Within r2SCAN+D4, CuTa2S4 [Pnma] is found to have a G-modulus of 52 GPa and an elastic modulus of 133 GPa.

Sr2Pd4In3 [Cmce] was studied in DFT-r2SCAN, where its G-modulus equals 23 GPa and its elastic modulus equals 63 GPa.

La3Ga4Ge4 [P2/m] was studied in r2SCAN+rVV10, where its G-modulus equals 53 GPa and its elastic modulus equals 127 GPa.

Within DFT-r2SCAN, NaCd [Fd-3m] is found to have a G-modulus of 11 GPa and an elastic modulus of 30 GPa.

Within r2SCAN+U, Y2FeCrO6 [P21/c] is found to have a G-modulus of 97 GPa and an elastic modulus of 251 GPa.

Within DFT-r2SCAN, Rh4Pt5 [I4/mmm] is found to have a G-modulus of 102 GPa and an elastic modulus of 268 GPa.

Within DFT-r2SCAN, Ba2YFeO5 [P21/c] is found to have a G-modulus of 42 GPa and an elastic modulus of 106 GPa.

Ni2TaAl [Fm-3m] was studied in DFT-r2SCAN, where its G-modulus equals 67 GPa and its elastic modulus equals 181 GPa.

NdAuGa3 [I4mm] was studied in DFT-r2SCAN, where its G-modulus equals 37 GPa and its elastic modulus equals 98 GPa.

SrMg2Pd [Cmcm] was studied in DFT-r2SCAN, where its G-modulus equals 18 GPa and its elastic modulus equals 46 GPa.

Cu2CdSiTe2Se2 [Fmm2] was studied in r2SCAN+rVV10, where its G-modulus equals 24 GPa and its elastic modulus equals 64 GPa.

Within r2SCAN+rVV10, In3Te2Se2 [P-3m1] is found to have a G-modulus of 12 GPa and an elastic modulus of 32 GPa.

Hf4PtAg [P4/mmm] was studied in r2SCAN+rVV10, where its G-modulus equals 61 GPa and its elastic modulus equals 160 GPa.

YCoGe [Pnma] was studied in DFT-r2SCAN, where its G-modulus equals 66 GPa and its elastic modulus equals 161 GPa.

Within DFT-r2SCAN, SrLu2O4 [Pnma] is found to have a G-modulus of 78 GPa and an elastic modulus of 196 GPa.

Within DFT-r2SCAN, CaCu4Ga2 [I4/mmm] is found to have a G-modulus of 40 GPa and an elastic modulus of 106 GPa.

Zr4C3N [R-3m] was studied in DFT-r2SCAN, where its G-modulus equals 181 GPa and its elastic modulus equals 433 GPa.

La3Al5O12 [Ia-3d] was studied in DFT-r2SCAN, where its G-modulus equals 95 GPa and its elastic modulus equals 240 GPa.

Within DFT-r2SCAN, Lu2Rh3Ge [R-3m] is found to have a G-modulus of 63 GPa and an elastic modulus of 167 GPa.

Mn2VSbO6 [P1] was studied in r2SCAN+U, where its G-modulus equals 58 GPa and its elastic modulus equals 156 GPa.

Within DFT-r2SCAN, Zn4O(AsO4)2 [P21/c] is found to have a G-modulus of 40 GPa and an elastic modulus of 107 GPa.

Within DFT-r2SCAN, TiTa8 [I4/mmm] is found to have a G-modulus of 49 GPa and an elastic modulus of 136 GPa.

ScTiAs [P4/nmm] was studied in DFT-PBEsol, where its G-modulus equals 66 GPa and its elastic modulus equals 166 GPa.

Within r2SCAN+rVV10, Ag2GaAlSe4 [I-4] is found to have a G-modulus of 15 GPa and an elastic modulus of 42 GPa.

Within DFT-r2SCAN, Mn5Ir2 [C2/m] is found to have a G-modulus of 94 GPa and an elastic modulus of 230 GPa.

VNi2Ir [P4/mmm] was studied in DFT-r2SCAN, where its G-modulus equals 136 GPa and its elastic modulus equals 348 GPa.

Within DFT-r2SCAN, Hf2Zn [I4/mmm] is found to have a G-modulus of 65 GPa and an elastic modulus of 165 GPa.

Within DFT-r2SCAN, Pd48GeP15 [Cm] is found to have a G-modulus of 32 GPa and an elastic modulus of 90 GPa.

Within DFT-r2SCAN, Tb3Au2In3 [P-62m] is found to have a G-modulus of 35 GPa and an elastic modulus of 91 GPa.

Ni5Ir [C2/m] was studied in DFT-r2SCAN, where its G-modulus equals 106 GPa and its elastic modulus equals 276 GPa.

Au3Zn [Pm-3m] was studied in DFT-r2SCAN, where its G-modulus equals 18 GPa and its elastic modulus equals 53 GPa.

Within DFT-r2SCAN, Zr3Ir [I-42m] is found to have a G-modulus of 28 GPa and an elastic modulus of 78 GPa.